| Formula | Case | Theory | Remark | Energy of the proposed path's top above the separately adsorbed products [eV] | Energy of the proposed path's top relative to the gas-phase reactant [eV] |
|---|---|---|---|---|---|
| the reaction N2O* → NO* + N* on Ir(111) precovered with 1.9 hfac per nm² | 1.61 nm² cell, hfac: hexafluoroacetylacetonate | RPBE//rev-vdW-DF2 | the barrier may be far too high, as the top wasn't joined to the reactant; no saddle, as the path falls straight to the products; the top lies below the separated reactants or products | 1.32 | 0.77 |